Simulation summary

- OsTa<sub>3</sub>S<sub>6</sub> (osmium tantalum sulfide) (No. 182): r2SCAN net spin moment 0.0 μB/atom
- NaUO<sub>3</sub>(OH) (No. 160): r2SCAN+rVV10 net spin moment 0.0 μB/atom